Computed values

Crystal	Space group	Theory	Atomic volume [Å³ per atom]
rhombohedral La₂FeHgO₆ (lanthanum iron mercury oxide)	R3̄	PET-OMat-S (machine-learned potential)	14
TaCo3Al2	P4/mmm	MACE-MPA-0 (machine-learned potential)	13